First-principles data

When C<sub>4</sub>H<sub>4</sub>I<sub>2</sub>ZnN<sub>2</sub> in Imma (at 3 GPa) is calculated with HSE06+D3(BJ), the electron effective mass is 1.05 electron masses.
We ran r2SCAN meta-GGA on ferroelectric orthorhombic ZrO<sub>2</sub> (+1.5% shear strain between [010] and [100]) (remark: doubtful) and found that its electron effective mass is 1.91 electron masses.